cubic Rh4Sn3Pb5 (space group P-43m); r2SCAN-L (remark: doubtful); energy of mixing from RhSn2 and RhPb2 in the Fm-3m structure: 21.43 meV/atom